Computed values

1. Ba2AsTaO6 (P4/mmm): PBEsol ΔH_f -2.53 eV/atom
2. In8Te2Se3S3 (No. 8): PET-OMat-S+D3(BJ) (machine-learned potential) ΔH_f -0.46 eV/atom
3. Ca3InFeO6 (No. 167): PBE+U lattice constant a 9.382 Å, c-axis length 11.08 Å
4. Co2MnO5 (C2/c): r²SCAN net magnetization 0.00 μB per atom
5. Zr12MnCoTe4 (No. 189), biaxially strained by +1% in the (0001) plane: LDA lattice strain Δd/d_0 of the (0001) planes -0.801 %
6. Cs2KCr2F9 (No. 194): r²SCAN highest spin magnetic moment among all atomic sites 2.840 Bohr magnetons
7. Be3ZnO3Se (No. 6), [100] axis strained uniaxially by +1.5%: HSE06@PBE calculated bandgap energy 1.20 eV
8. MnFe2Co (No. 166): MEAM (force field) c44 43.37 GPa, Hill-averaged Poisson ratio 0.362, v_L (polycrystal) 5.575 km/s, polycrystalline transverse sound velocity 2.591 km/s, θ_D from elastic constants 382.1 K
9. In3GaAlN5 (No. 8): PBEsol average volume per atom 11.7 Å³/atom
10. Pd (No. 225): RPBE c44 56.98 GPa, Hill-averaged Poisson ratio 0.380, v_L (polycrystal) 4.219 km/s, polycrystalline transverse sound velocity 1.858 km/s, θ_D from elastic constants 249.0 K; vs experiment: C44 72 GPa (fcc, 300 K), Poisson's ratio 0.393 (polycrystal, 291 K, pure, cast), longitudinal speed of sound 4540 m/s (fcc, 293 K), transverse speed of sound 1.958 km/s (298 K, quasi-isotropic), Debye temperature 275 K (fcc, calorimetric, approximate)
11. HfMoN2 (No. 12): SevenNet-l3i5 (machine-learned potential) (remark: without LO-TO splitting) highest optical phonon frequency at Γ 539 1/cm
12. HfTiO4 (No. 113), biaxially strained by -1.2% in the (001) plane: PBEsol lattice strain Δd/d_0 of the (001) planes 0.788 %
13. YSc2N3 (P-3m1): PBE energy per atom referenced to the C2/m-ordered phase with 50% unlike pairs -10.41 meV per atom
14. CrCuTe2 (No. 123): PET-OMat-S (machine-learned potential) c44 12.02 GPa, Hill-averaged Poisson ratio 0.335, v_L (polycrystal) 3.683 km/s, polycrystalline transverse sound velocity 1.834 km/s, θ_D from elastic constants 218.4 K
15. ZnGa2Se4 (No. 40), biaxially strained by +0.5% in the (001) plane: PBEsol E_strain 0.089 meV per atom, average in-plane stress (tensile positive) 0.316 GPa
16. AsSbSeTe2, 2D form: PBE ΔH_f -0.11 eV/atom
17. PtReSe4 (No. 156), under 4.5 GPa: LDA net magnetization 0.15 μB per atom
18. Mn3CrSiO7 (P63): PBE+U highest spin magnetic moment among all atomic sites 4.510 Bohr magnetons
19. ScZnAlO4 (No. 160), biaxially strained by -1% in the (0001) plane: PBEsol (remark: without LO-TO splitting) highest optical phonon frequency at Γ 690 1/cm
20. SrPbTi2O6 (No. 44), [001] axis strained uniaxially by +3%: PBE average volume per atom 12.9 Å³/atom
21. CrN (I4/mmm), +0.5% biaxial strain in the (001) plane: LDA highest spin magnetic moment among all atomic sites 2.051 Bohr magnetons; vs experiment: unstrained CrN (orthorhombic, Pnma): ordered moment 2.4 μB (for Cr)
22. Ga4N3F3 (C2): LDA average volume per atom 10.5 Å³/atom
23. MoNb2N3 (No. 12): r²SCAN mean Mo-site bond distance (CN = 6) 2.188 Å
24. Zr3Mo3Bi2 (No. 155), biaxially strained by -1% in the (0001) plane: PET-MAD-S 1.6 (machine-learned potential) average volume per atom 19.4 Å³/atom